crystal, method, "C–H distance in the transition state, breaking bond [Å]", magnitude of the imaginary frequency at the transition state in the rigid-slab approximation [cm^-1], total net Bader charge of the adsorbed species in the TS geometry [e], E_ZPE(TS) − E_ZPE(IS) [eV]
CH3CH* → CH2CH* + H* on Ru(10-11), rev-vdW-DF2, 1.51, 861, -0.42, -0.11